At the r2SCAN meta-GGA level, a Zn atom (bonded to 4 O; 3.47 Å from the defect) at interstitial H (charge -1; as a hydroxyl; nearest metals Ga at 2.4 Å, Ga at 2.4 Å, Zn at 2.9 Å, Ga at 2.9 Å and Ga at 3.3 Å) in amorphous Ga-Zn oxide (Ga:Zn = 5:1) (remark: not checked against measurements; a learned potential made the glass; metals trap two of the electrons, and in HSE06 such forms are almost never as stable as charge +1; without the cell's charged background, about 0.2 eV higher per unit of positive charge; with the core hole its sign may differ) shows an initial-state Zn 1s core-level shift (CLS) from the mean Zn binding energy in the defect-free film of 0.20 eV and a Zn 1s binding energy shift in the initial-state approximation, relative to the same atom without the defect of 0.11 eV.

According to harmonic transition-state theory on rev-vdW-DF2, the loss of one H atom from adsorbed CH3CH(CH3)NC(CH3)(O)NCH(CH3)CH3 to the Co(0001) surface, leaving CH3CH(CH3)NC(CH3)(O)NC(CH3)CH3* and H* (remark: this method missed its lab check on barriers) has a log10 of the rate constant of the forward reaction in s⁻¹ at 200 °C of 9.3, a log10 of the rate constant of the forward reaction in s⁻¹ at 300 °C of 9.9, a log10 of the rate constant of the forward reaction in s⁻¹ at 400 °C of 10.3 and a log10 of the backward rate constant in site⁻¹ s⁻¹ at 300 °C and unit coverages of 5.9.

At the transition-state theory on r2SCAN+rVV10 level, the reaction O-H* + Hf(NMe2)4 → O-Hf(NMe2)3* + HNMe2 (Hf(NMe2)4 = tetrakis(dimethylamido)hafnium) at a full inhibitor layer of butanethiol (bound by BuSH + OH* → C4H9S* + H2O; 3.1 per nm²) on amorphous Ta2O5 with 4.7 OH per nm² (1.27 nm² cell, gas at 10 Pa) (remark: not checked against measurements; from a constrained structure, not a true saddle; one patch of a glass that a learned potential made; the slab has a lower form; with estimated vibrations) shows a lg(A/s⁻¹) for the forward reaction of the adsorbed reactant, T = 250 °C of 13.1 and a log10 of the surface reaction rate constant relative to the adsorbed state, k in s⁻¹, T = 250 °C of 4.9.

At the r2SCAN meta-GGA level, CuNi2Ti in Pmmn (r2SCAN structure, axes a < c < b) shows an average carrier speed at the Fermi level of 4.27 ×10⁵ m/s.

At the DD-PBE0 on HSE06 geometries level, the Pt–As complex (Pt_Si–As_Si) in diamond cubic silicon (charge -1, spin 1, about C3v symmetry, nucleus: Si with 4 Si at 2.35 to 2.36 Å, 5.99 Å from the atom with the most spin, mean of 3 alike) (remark: the ground state is unsure; sensitive to the k-mesh) shows a ∫(ρ↑ − ρ↓) dV over the atom's Voronoi cell of 0.013 electrons.

According to r2SCAN meta-GGA, an O atom (bonded to 3 Ga; 2.61 Å from the defect) at interstitial H (charge -1; as H on metal; nearest metals Ga at 1.6 Å, Ga at 2.5 Å, In at 2.7 Å, Ga at 2.9 Å and Ga at 3.4 Å) in amorphous mixed oxide of indium, gallium and zinc in the atomic proportions 1:4:1 (remark: not checked against measurements; a learned potential made the glass; usually not the lowest form at this charge; without the cell's charged background, about 0.2 eV higher per unit of positive charge; with the core hole its sign may differ) has an initial-state O 1s core-level shift (CLS) from the mean O binding energy in the defect-free film of -0.57 eV and an O 1s binding energy shift in the initial-state approximation, relative to the same atom without the defect of -0.04 eV.

According to r2SCAN molecular dynamics, one impact of a neutral 25 eV Ar atom on adsorbate-free Ru(0001) (incident along the normal, aimed at a point 0.1 Å from the highest Ru atom, on a line that passes 0.10 Å from Ru at the top and 1.48 Å from Ru 2.0 Å below the top, slab at 0 K, depths below the host's highest atom, negative above it) (remark: one trajectory, not a mean) has an instantaneous slab kinetic energy (t = 41.8 fs) of 12.11 eV, an instantaneous slab kinetic energy (t = 53.3 fs) of 8.34 eV, an instantaneous slab kinetic energy (t = 64.5 fs) of 10.53 eV, an instantaneous slab kinetic energy (t = 75.5 fs) of 7.95 eV and an instantaneous slab kinetic energy (t = 121.4 fs) of 3.63 eV.

According to r2SCAN meta-GGA, an O atom (bonded to 1 Ga and 2 Zn at 1.83 to 1.92 Å) in amorphous mixed oxide of indium, gallium and zinc in the atomic proportions 1:1:2 (defect-free, quenched sample 6) (remark: such values missed their lab check; a learned potential made the glass) has a NQCC C_Q for ¹⁷O of 4.81 MHz and an asymmetry parameter η of the electric field gradient tensor of 0.67.